compound & case & theory & remark & result \\
\hline
amorphous oxide of In and Ga in the atomic ratio 1:1 & Ga atom (bonded to 4 O; 3.57 Å from the defect) at an O vacancy (charge +2; the missing O was bonded to 2 In and 1 Ga; nearest metals Ga at 2.5 Å, In at 2.5 Å, In at 2.6 Å, Ga at 2.7 Å and In at 3.4 Å) & LAK on r2SCAN geometries & such values missed their lab check; a learned potential made the glass & ⁷¹Ga quadrupolar coupling constant C_Q 26.9 MHz \\
the reaction PFO* → PO* + F* on Rh(211) & - & harmonic transition-state theory on rev-vdW-DF2 & this method missed its lab check on barriers & log10 of the forward rate constant in s⁻¹ at 200 °C 5.7; log10 of the forward rate constant in s⁻¹ at 300 °C 7.0; log10 of the forward rate constant in s⁻¹ at 400 °C 7.9; log10 of the reverse rate coefficient in s⁻¹ per surface site at 300 °C, for unit coverages of the reacting species 3.7 \\